First-principles data

amorphous InGaZnO4, O atom (of a hydroxyl; neighbours Ga at 1.89 Å (which has 4 O), Ga at 1.89 Å (4 O); H at 1.005 Å; 1.0 Å from the defect) at interstitial H (charge +1; as a hydroxyl; nearest metals Ga at 2.4 Å, Zn at 2.6 Å, Ga at 2.6 Å, Ga at 3.1 Å and Zn at 3.1 Å) | r2SCAN (remark: such values missed their lab check; a learned potential made the glass) | quadrupole coupling C_Q of ¹⁷O: 6.94 MHz | field-gradient asymmetry η: 0.50
a-InGaZnO (In:Ga:Zn = 5:1:6), O atom (bonded to 1 In and 3 Zn; 2.53 Å from the defect) (the lower in coupling of 2 such) at interstitial H (charge -1; as H on metal; nearest metals In at 1.9 Å, Zn at 1.9 Å, Zn at 2.4 Å, In at 2.5 Å and Ga at 3.2 Å) | r2SCAN (remark: such values missed their lab check; a learned potential made the glass; usually not the lowest form at this charge) | quadrupole coupling C_Q of ¹⁷O: -3.13 MHz | field-gradient asymmetry η: 0.89
a-InGaZnO (In:Ga:Zn = 1:1:2), O atom (bonded to 1 In, 1 Ga and 2 Zn; 2.91 Å from the defect) at an O vacancy (charge 0; the missing O was bonded to 1 Ga and 2 Zn; nearest metals Ga at 1.5 Å, Zn at 1.6 Å, Zn at 2.0 Å, Zn at 3.5 Å and Zn at 3.6 Å) | HSE06 on r²SCAN geometries (remark: such values missed their lab check; a learned potential made the glass) | quadrupole coupling C_Q of ¹⁷O: 2.00 MHz
amorphous gallium zinc oxide with an atomic Ga:Zn ratio of 1:1, O atom (bonded to 2 Ga and 1 Zn at 1.85 to 1.98 Å), defect-free quenched configuration #1 | r2SCAN (remark: such values missed their lab check; a learned potential made the glass) | quadrupole coupling C_Q of ¹⁷O: -5.19 MHz | field-gradient asymmetry η: 0.85
a-InGaZnO (In:Ga:Zn = 3:1:1), O atom (bonded to 2 In and 1 Ga; 3.46 Å from the defect) at an O vacancy (charge 0; the missing O was bonded to 3 In; nearest metals In at 1.9 Å, In at 1.9 Å, In at 2.0 Å, Ga at 3.5 Å and In at 3.8 Å) | r2SCAN (remark: such values missed their lab check; a learned potential made the glass) | quadrupole coupling C_Q of ¹⁷O: 3.97 MHz | field-gradient asymmetry η: 0.75
a-InGaZnO (In:Ga:Zn = 4:2:3), O atom (bonded to 1 In, 1 Ga and 1 Zn at 1.83 to 2.16 Å), defect-free quenched configuration #3 | HSE06 on r²SCAN geometries (remark: such values missed their lab check; a learned potential made the glass) | quadrupole coupling C_Q of ¹⁷O: 3.01 MHz
a-InGaZnO (In:Ga:Zn = 2:2:1), O atom (bonded to 2 In and 1 Ga; 2.74 Å from the defect) at interstitial H (charge -1; as H on metal; nearest metals Zn at 1.8 Å, In at 1.8 Å, Ga at 2.5 Å, Ga at 3.1 Å and In at 3.2 Å) | LAK on r²SCAN geometries (remark: such values missed their lab check; a learned potential made the glass; usually not the lowest form at this charge) | quadrupole coupling C_Q of ¹⁷O: 4.28 MHz
amorphous In-Ga-Zn oxide (In:Ga:Zn = 1:3:6), O atom (bonded to 2 Ga and 1 Zn at 1.81 to 2.03 Å), defect-free, quenched sample 4 | r²SCAN with semicore states (remark: such values missed their lab check; a learned potential made the glass) | quadrupole coupling C_Q of ¹⁷O: 5.77 MHz
a-InGaZnO (In:Ga:Zn = 2:1:1), O atom (bonded to 1 In and 2 Ga at 1.87 to 2.10 Å), defect-free quenched configuration #1 | LAK on r²SCAN geometries (remark: such values missed their lab check; a learned potential made the glass) | quadrupole coupling C_Q of ¹⁷O: 3.80 MHz
amorphous indium gallium oxide with an atomic In:Ga ratio of 1:5, O atom (bonded to 3 Ga; 3.80 Å from the defect) at an O vacancy holding one H (charge -1; as H on metal; the missing O was bonded to 3 Ga; nearest metals Ga at 2.1 Å, Ga at 2.2 Å, Ga at 2.3 Å, Ga at 3.1 Å and Ga at 3.7 Å) | r2SCAN (remark: such values missed their lab check; a learned potential made the glass; metals trap two of the electrons, and in HSE06 such forms are almost never as stable as charge +1; includes a lasting rearrangement of the glass) | quadrupole coupling C_Q of ¹⁷O: 5.41 MHz | field-gradient asymmetry η: 0.65
a-InGaZnO (In:Ga:Zn = 3:2:1), O atom (bonded to 2 In and 1 Ga; 3.81 Å from the defect) at an O vacancy holding one H (charge -1; as H on metal; the missing O was bonded to 2 In, 1 Ga and 1 Zn; nearest metals Ga at 2.1 Å, In at 2.1 Å, Zn at 2.4 Å, In at 2.5 Å and In at 3.6 Å) | r2SCAN (remark: such values missed their lab check; a learned potential made the glass; metals trap two of the electrons, and in HSE06 such forms are almost never as stable as charge +1; includes a lasting rearrangement of the glass) | quadrupole coupling C_Q of ¹⁷O: 5.54 MHz | field-gradient asymmetry η: 0.42
amorphous indium zinc oxide with an atomic In:Zn ratio of 1:5, O atom (bonded to 4 Zn; 2.98 Å from the defect) at an O vacancy (charge 0; the missing O was bonded to 4 Zn; nearest metals Zn at 1.4 Å, Zn at 1.7 Å, Zn at 2.1 Å, Zn at 2.5 Å and Zn at 3.6 Å) | HSE06 on r²SCAN geometries (remark: such values missed their lab check; a learned potential made the glass) | quadrupole coupling C_Q of ¹⁷O: 1.80 MHz
amorphous indium zinc oxide with an atomic In:Zn ratio of 1:2, O atom (bonded to 1 In and 3 Zn at 1.95 to 2.27 Å) (the higher in coupling of 2 such), defect-free quenched configuration #2 | r2SCAN (remark: such values missed their lab check; a learned potential made the glass) | quadrupole coupling C_Q of ¹⁷O: -2.28 MHz | field-gradient asymmetry η: 0.38
amorphous Ga2O3, O atom (bonded to 3 Ga; 3.64 Å from the defect) at interstitial H (charge +1; as a hydroxyl; nearest metals Ga at 2.2 Å, Ga at 2.3 Å, Ga at 2.6 Å, Ga at 2.9 Å and Ga at 2.9 Å) | r2SCAN (remark: such values missed their lab check; a learned potential made the glass; includes a lasting rearrangement of the glass) | quadrupole coupling C_Q of ¹⁷O: 5.22 MHz | field-gradient asymmetry η: 0.37
a-InGaZnO (In:Ga:Zn = 5:1:3), O atom (bonded to 1 In, 1 Ga and 2 Zn at 1.99 to 2.10 Å), defect-free quenched configuration #3 | r²SCAN with semicore states (remark: such values missed their lab check; a learned potential made the glass; the sign means little, as η is near 1) | quadrupole coupling C_Q of ¹⁷O: 2.20 MHz
a-InGaZnO (In:Ga:Zn = 3:1:2), O atom (bonded to 3 In and 1 Zn; 2.90 Å from the defect) at an O vacancy holding one H (charge -1; as H on metal; the missing O was bonded to 2 In and 2 Zn; nearest metals In at 1.3 Å, In at 1.7 Å, In at 2.8 Å, Zn at 3.8 Å and Ga at 3.8 Å) | HSE06 on r²SCAN geometries (remark: such values missed their lab check; a learned potential made the glass; metals trap two of the electrons, and in HSE06 such forms are almost never as stable as charge +1; the sign means little, as η is near 1) | quadrupole coupling C_Q of ¹⁷O: 3.44 MHz